formula & space group & functional & calculated lowest direct band-gap energy E$_{dir}$ [eV] \\
\hline
Hf$_2$ZrTiSe$_8$ & P2, No. 3 & r2SCAN+D3(BJ) & 0.543 \\